Simulation summary

r2SCAN meta-GGA gives CuNi3V4O14 (P1) a mean separation ⟨d⟩ between nickel and its 4 closest neighbors of 1.970 Å.
r2SCAN meta-GGA predicts that CrNiMo2B2 (Pnc2) has a mean separation ⟨d⟩ between nickel and its 4 closest neighbors of 2.202 Å.